Calculated properties

ωB97M-V//ωB97X-D3(BJ) run on gaseous InH2Br, name: bromodihydridoindium finished: Br 4p weight in the hole orbital created by vertical ionization = 85 %, H 1s weight in the hole orbital created by vertical ionization = 13 %, hole-orbital RMS radius (vertical ionisation) = 1.7 Å
HSE06 on r2SCAN+rVV10 geometries run on rs-Ga0.75Sc0.25N with 50 cation% Al, stress-free, one quasi-random Al24Sc12Ga12N48 cell (remark: this method missed its lab check) finished: calculated band gap (counting any defect levels) = 3.24 eV
HSE06 run on lead-doped HfO2 in the polar Pca2_1 phase, Pb on 3.12% of cation sites with compensating V_O on 1.56% of O sites, stress-free, one quasi-random Hf31PbO63 cell (remark: not checked against measurements) finished: a = 5.262 Å, b-axis lattice parameter = 5.033 Å, unit-cell edge c = 5.080 Å
harmonic transition-state theory on RPBE//rev-vdW-DF2 run on dissociation of adsorbed CH2C(O)O into adsorbed CHC(O)O and H on Rh(111) finished: log10 of the forward rate coefficient in s⁻¹ at 200 °C = 8.0, log10 of the forward rate coefficient in s⁻¹ at 300 °C = 9.0, log10 of the forward rate coefficient in s⁻¹ at 400 °C = 9.7, log10 k_b (s⁻¹ per site, unit coverages) at 300 °C = 8.2
r²SCAN run on zinc-blende SiGe (space group F-43m), interstitial B, an ordered alloy, charge -1, Cs symmetry, local vibrational mode: the 5th highest of 5 found about its light atoms, in a phonon gap (remark: its lab check passed, but had no case like this; the defect has a further local mode, which wasn't calculated; may depend on the cell's size and k-points) finished: harmonic vibrational frequency shift on substituting ¹⁰B for the defect's ¹¹B = 1.5 cm^-1, Δω_harm (²⁸Si→³⁰Si, one Si at 2.06 Å from defect B) = -3.3 cm^-1
RPBE on r2SCAN geometries run on Ir (iridium) (space group Fm-3m, No. 225), Al_Ir at the unstable stacking fault along the 1/6[11-2] slip path on (111) (remark: not checked against measurements) finished: segregation energy at the site closest to the fault plane (negative = bound) = -0.088 eV, E_seg at the most stable site near the fault, negative for binding = -0.083 eV
ωB97X-D3(BJ) run on ligand-exchange pathway from NbCl5 + AlI3 to NbCl4I + AlClI2 in the gas phase finished: 298 K reaction entropy at 1 bar = 19.9 J/(mol K), vibrational zero-point term in Δ_rH = -0.2 kJ mol⁻¹
DD-RSH-CAM run on A-type lanthana, substitutional Cd impurity at the La site (remark: a further charge may be stable; this method missed its lab check) finished: most positive thermodynamically stable charge state = 1 e, lowest value of q among the stable charge states = -3 e
TASK on r2SCAN geometries run on Si3Ge (P-4m2) with Te on 6.25% of the Ge sites (7.5×10²⁰ cm⁻³), ordered alloy, periodic array of neutral dopants, at the undoped r2SCAN lattice, no spin-orbit coupling (remark: not checked against measurements) finished: number of delocalised electrons contributed per dopant = 2
r²SCAN run on amorphous phase of In-Ga-Zn-O with 2:1:3 cation stoichiometry, O atom (bonded to 3 In and 1 Zn; 3.34 Å from the defect) at interstitial H (charge -1; as a hydroxyl; nearest metals In at 2.5 Å, Zn at 2.7 Å, In at 2.8 Å, In at 2.8 Å and In at 3.1 Å) (remark: such values missed their lab check; a learned potential made the glass; it may ionize in a larger cell; metals trap two of the electrons, and in HSE06 such forms are almost never as stable as charge +1; includes a lasting rearrangement of the glass) finished: oxygen-17 quadrupolar coupling C_Q = -4.03 MHz, EFG tensor asymmetry = 0.65
HSE06 on r2SCAN geometries run on amorphous phase of In-Ga-Zn-O with 1:1:2 cation stoichiometry, O atom (of a hydroxyl; neighbours Ga at 1.97 Å (which has 5 O), Zn at 2.10 Å (4 O), Zn at 2.21 Å (4 O); H at 0.971 Å; 0.97 Å from the defect) at interstitial H (charge +1; as a hydroxyl; nearest metals Ga at 2.3 Å, Zn at 2.4 Å, Zn at 2.5 Å, Zn at 2.6 Å and In at 3.1 Å) (remark: such values missed their lab check; a learned potential made the glass) finished: oxygen-17 quadrupolar coupling C_Q = -5.55 MHz, EFG tensor asymmetry = 0.44
HSE06 ΔSCF on r2SCAN+rVV10 geometries run on hydroxylated α-Al2O3(0001), with 15.3 bridging OH per nm², Cl atom (in Cl2P; bonded to P; accepting an H bond from O; one of 2 alike) of reacted PCl3 (split into Cl2P (on O) and HCl (with H from the slab, with no bond to the surface)), coverage 0.73 per nm² (remark: not checked against measurements; other products may be lower) finished: Cl 2p3/2 core-electron binding energy shift (ΔCEBE) relative to Cl bound to P in an isolated PCl3 molecule = -2.84 eV
RPBE//rev-vdW-DF2 run on I transfer from adsorbed Al(CH3CH(CH2)CH3)2I to the Al-terminated θ-CuAl2(001) surface (leaving adsorbed Al(CH3CH(CH2)CH3)2) finished: intrinsic activation energy of the surface step, from the adsorbed reactant = 0.06 eV, E_TS relative to the gas-phase reactant = -0.18 eV
rev-vdW-DF2 run on substitutional Zn at the Si site 2.6 Å below the Si-terminated (011) surface of MnP-type RhSi, axes b < a < c (remark: this method missed its lab check on pure metals) finished: substitution energy E_sub (Zn on the Si site, elemental solid reference states) = 1.52 eV, ΔE_seg (this site minus the equivalent site at 4.2 Å depth) = 0.02 eV
LAK on r2SCAN geometries run on 4H-SiC (P63mc) at a substitutional N doping level of 3.8×10²⁰/cm³ (0.781% of C lattice sites), periodic array of neutral dopants, site beside 4 Si (hexagonal), at the undoped r2SCAN lattice, site symmetry 3m, no spin-orbit coupling (remark: the same calculation in HSE06 missed its lab check; another form is close in energy, and other methods may prefer it) finished: calculated change in the gap between the host-like VBM and CBM on doping = -0.015 eV
PBE0-D3(BJ)/SMD//B3LYP-D4 run on Si–N bond cleavage in the silicon nitride cluster model Si(OH)3-NHSiH3 by F⁻ with NH4⁺ in aqueous solution, 3 further explicit waters, etchant at 1 mol/L, its parts already together, associative path (remark: this method missed its lab check; ωB97M-V's Si-N barriers are far below those from measured etch rates) finished: maximum Gibbs energy rise from the reactants or any minimum to a later transition state at 25 °C = 43.0 kJ mol⁻¹, log₁₀(k_TST/s⁻¹) per bond (25 °C, [preassociated etchant] = 1 M) = 5.3